Within LAK, AlTi2HfC4 (space group Pmmm) (using the HfZr2AlC4 cell parameters) is found to have a density of electronic states g(E) within roughly 0.2 eV on either side of the Fermi level of 0.369 states/eV per atom.

Within PBEsol, BaAuSiGe2 (space group I4mm) is found to have an ab-plane electron-phonon resistivity at room temperature of 12.80 μΩ-cm, a phonon-limited resistivity along the c axis at room temperature of 58.97 μΩ-cm, an electron-phonon coupling strength λ of 0.367 and an electronic mean free path ℓ at room temperature of 11.07 nm.

WCr3Sb8 (space group P422) was studied in PBEsol (remark: without LO-TO splitting), where its highest-frequency Γ mode without LO–TO splitting equals 230 cm^-1.

Within GW (G0W0 from r2SCAN), TiCu2Li2S4 (space group I-42m) is found to have a calculated E_gap of 2.81 eV.